DFT results

Task: estimate the DFT (r2SCAN) result for Hg2 Mg1 S1 Te2 (I4̄m2, No. 119).
Answer: mean atomic volume 32 Å³ per atom

Task: estimate the r2SCAN+D3(BJ) result for C24H20Si (P-421c).
Answer: CBM effective mass 1.83 m_0

Task: estimate the r2SCAN0 result for Ba2 Cu1 O7 Si2 (P4̄2₁m, No. 113).
Answer: calculated bandgap 5.1 eV

Task: estimate the GFN1-xTB (tight binding) result for Au1 Rh8 (I4/mmm, No. 139) (-1% biaxial strain in the (001) plane).
Answer: mean atomic volume 15 Å³ per atom

Task: estimate the DFT-PBEsol result for Mn3Fe2IrSi6 (C2/m).
Answer: lowest ω_opt(Γ) (< 0 if imaginary) 76.64 cm⁻¹

Task: estimate the hybrid DFT (HSE06) result for Ge1 Na1 O1 (I4/mmm, No. 139).
Answer: calculated bandgap 0.0 eV

Task: estimate the mBEEF result for Al1 As4 In6 Sb3 (R3m, No. 160).
Answer: E_form 0.0 eV/atom

Q: What does PBEsol+D3(BJ) give for K3Rb3H4F2 (C2)?
A: The reciprocal of the direction-averaged inverse hole effective mass is 1.470 m_0.

Task: estimate the AM05 result for Ba2 Sn1 Te3 (C2/c, No. 15) (-1.5% biaxial strain in the (001) plane).
Answer: calculated bandgap 1.8 eV

Task: estimate the hybrid DFT (HSE06) result for In3Al2BP6 (P3m1) (at 1.5 GPa).
Answer: mean atomic volume 21 Å³ per atom

Q: What does MACE-MPA-0 (machine-learned potential) give for Au5 In2 Pd1 (Pmm2, No. 25) (remark: without LO-TO splitting)?
A: The ω_max(Γ) is 137 cm⁻¹.

Task: estimate the WC result for Ga4 Hg1 In1 Se8 (P4̄2m, No. 111) (+1% biaxial strain in the (001) plane, other dimensions held).
Answer: calculated bandgap 0.0 eV

Q: What does DFT-PBEsol give for In1 La2 Pd6 (P3̄m1, No. 164)?
A: The bulk modulus is 110 GPa.

Task: estimate the PET-OMat-S (machine-learned potential) result for Ba1 Pb3 (R3̄m, No. 166) (+1.6% biaxial strain in the (0001) plane).
Answer: mean atomic volume 36 Å³ per atom

Task: estimate the rev-vdW-DF2 result for Se6 Sn2 Te1 (P3̄1m, No. 162) (on the lattice of Sn2TeS6).
Answer: calculated bandgap 0.0 eV

Task: estimate the DFT (r2SCAN) result for La1 Mg1 Ni2 Sb2 (P3̄m1, No. 164).
Answer: D_calc 7.176 g/cm^3, average distance from each atom to its closest neighbor 2.715 angstrom, a-axis length 4.367 angstrom, c-axis lattice parameter 7.344 angstrom and ⟨d⟩ from the Sb site to its 10 NNs 2.919 angstrom

Q: What does MACE-MPA-0+D3(BJ) (machine-learned potential) give for N2 Sc1 Y1 (C2, No. 5) (remark: without LO-TO splitting)?
A: The ω_max(Γ) is 627 cm⁻¹.

Q: What does PET-OMat-S (machine-learned potential) give for Sc1 Sn4 Ti1 Zr4 (P4/m, No. 83)?
A: The arithmetic mean of the Voigt and Reuss shear moduli is 56.76 GPa, the modulus of elasticity (Hill average) is 142.9 GPa, the elastic modulus C11 is 164.8 GPa, the elastic modulus C12 is 64.74 GPa, the elastic modulus C13 is 71.42 GPa and the elastic modulus C33 is 146.1 GPa.

Q: What does MS1 give for La1 Ni4 Y2 Zn2 (C2/m, No. 12)?
A: The density of states within about 0.2 eV of the Fermi energy is 0.661 states/eV per atom.

Task: estimate the r2SCAN+rVV10 result for CrMnSe4 (C2/m) (remark: doubtful: it includes the strain energy of another functional's geometry).
Answer: E_form -0.7 eV/atom

Task: estimate the r2SCAN+rVV10 result for Ba2 Pd1 Te1 (R3̄m, No. 166).
Answer: mean atomic volume 38 Å³ per atom

Task: estimate the DFT (r2SCAN) result for NbW2Pt2Al4 (C222) (at 8 GPa).
Answer: longest Al–X distance (X = first-shell neighbor) 2.802 angstrom and volume strain εV -3.676 %

Task: estimate the optB86b-vdW result for Al1 Ga1 Np1 (P6/mmm, No. 191) (+3.6% biaxial strain in the (0001) plane).
Answer: calculated bandgap 0.0 eV

Task: estimate the DFT (LDA) result for C₁₀H₁₀F₆ClN₂P (C2/m, No. 12) (remark: doubtful: it includes the strain energy of another functional's geometry).
Answer: E_form -0.8 eV/atom